DFT results

Within PBEsol, Hf2 Ni1 Si2 in C2/m is found to have an average volume per atom of 15.3 A^3/atom.

Within HSE12, Au1 Br4 Cs5(1 1 0) surface in I4/mmm (14.4 Å thick film) is found to have an IP of 5.02 eV.

Ca4 La1 Se5(1 0 0) surface in I4/mmm (8.3 Å thick film) was studied in r2SCAN, where its WF equals 2.40 eV.

An Au substitutional on Mo (6-fold site) in Mo5 Si3 in C2/c (1 out of 20) was studied in PET-OMat-S (machine-learned potential), where its ΔE_sub equals 2.35 eV.

Within SevenNet-0 (machine-learned potential), Cu2 La3 Ni7(1 0 0) surface in C2/m (12.3 Å thick film) is found to have a surface energy γ of 1.16 J m⁻².

Within r2SCAN, a Cu substitutional on Mn (8-fold site) in La3 Mn2 O14 Sb3 in R-3m (1 out of 4) is found to have a unit cell dimension a of 7.560 angstrom, a c of 17.67 angstrom, a mean dopant-site bond length (CN = 2) of 1.929 angstrom and a volume change per atom of -0.734 %.

Within r2SCAN, Bi1 Rh1 Se1 in P213 is found to have a computed smallest valence-to-conduction band gap at the same k-point of 0.802 eV.

A neutral B interstitial defect in La2 Ru1 Si1 in R3m (28-atom simulation cell, with respect to the elemental phases) was studied in rev-vdW-DF2 (remark: doubtful: it includes the strain energy of another functional's geometry), where its E_form equals 0.91 eV.

Ag1 Au1 Mg1 Y1 in I4/mmm was studied in HSE06, where its average volume per atom equals 20.9 A^3/atom.

A Ge substitutional on Ga (site 6 of 7) in Al1 As6 Ga7 P2 in R3m (1 out of 21) was studied in HSE06 (remark: doubtful), where its cell spin magnetic moment equals 0.000 Bohr magnetons and its largest atomic spin magnetic moment equals 0.000 Bohr magnetons.

Within PET-OMat-S (machine-learned potential), a neutral Ag vacancy defect (site 1 of 2) in Ag6 Al1 Mg1 in P-6m2 (24-atom simulation cell, with respect to the elemental phases) is found to have an E_form of 0.72 eV.

A neutral Al vacancy defect (site 3 of 3) in Al8 Ni1 Y2 in P4/mmm (33-atom supercell) was studied in r2SCAN, where its average outward relaxation of the first-neighbor shell around the defect equals -0.028 angstrom and its largest host-atom relaxation distance equals 0.419 angstrom.

A neutral Ga antisite on the Ir site (5-fold site) in Ga1 Ir3 Si4 Y2 in P-4m2 (30-atom supercell) was studied in r2SCAN (remark: doubtful: the average over energy may be far from the value at the Fermi level itself, and can even change the other way), where its DOS near E_F (about ±0.4 eV) equals 0.376 states/eV per atom.

Within DD-PBE0, a Cu substitutional on Hg in Hg1 Mg1 S4 Zn2 in I-42m (1 out of 4) (remark: doubtful) is found to have a cell spin magnetic moment of 1 Bohr magnetons.

Cs1 Se4 Tl1 Y2(11-20) surface in P-6m2 (10.3 Å thick film) was studied in HSEsol, where its computed VBM–CBM gap equals 2.45 eV.

Within SevenNet-0 (machine-learned potential), Ca3 Hf2 N6 Sn1 in C2/m is found to have a bulk elastic modulus of 136 GPa.